DFT results

## 2H-Se₂W, Cl on the Se site complexed with a vacancy on the Se sublattice, 2H polytype, at the measured lattice, charge -1, atom: Se with 3 W at 2.53 to 2.60 Å and 1 Cl at 3.20 Å, 3.2 Å from the defect
HSE06 ΔSCF on r2SCAN geometries results
remark: such values missed their lab check, which had only other elements
Se 3d core-level shift relative to the perfect crystal: -0.57 eV

## Si, substitutional Se dopant complexed with interstitial H, charge +1, atom: Se with 4 Si at 2.44 to 3.15 Å, part of the defect
HSE06 ΔSCF on r2SCAN geometries results
remark: such values missed their lab check, which had only other elements; one k-point can split like atoms by about 0.3 eV; less sure, as charge may have moved towards the hole
Se 3d core-level binding energy shift relative to substitutional Se on the Si site in charge state 0: 0.58 eV